Simulation summary

Calculations on ScTi2Cu2P4 (P-3m1, #164) (treated as non-magnetic) with r²SCAN yield a bulk modulus of 131 GPa.
With r2SCAN+U, we obtain for Mn5Sb2F30 (P-1, #2) an energy to give off F2 of 2.15 eV per molecule and a mass that the first step gives off as F2 of 8.7 %.
With r²SCAN, we obtain for AcMnO3 (Imma, #74) a net magnetic moment of 0.80 μB per atom.
When MnB (Pnma) is measured, the Curie temperature is 578 K. With PBE linear response, Monte Carlo, we obtain for FeB-type manganese monoboride (Pnma, #62) (transition: Curie) a Curie temperature by linear response of 809 K.
With r²SCAN, we obtain for ruthenium monoboride (I41md, #109) a shear modulus of 181 GPa and a Young's modulus of 458 GPa.
With G0W0@r2SCAN (with r2SCAN's spin-orbit coupling added), we obtain for Ba2SrI6 (P-62m) a theoretical least direct gap by G0W0 with spin-orbit coupling of 4.44 eV and a theoretical excess of the least direct gap over the band gap by G0W0 with spin-orbit coupling of 0.00 eV.
With r²SCAN, we obtain for BaZn3P3 (Pm-3n, #223) a net magnetic moment of 0.00 μB per atom.
As measured, HfSe2 (P-3m1) has a density of 7.46 g/cm³. Calculations on 1T-HfSe2 (P-3m1) with r2SCAN+D4 yield a density of 7.24 g/cm³ and an energy above competing phases of -222 meV/atom.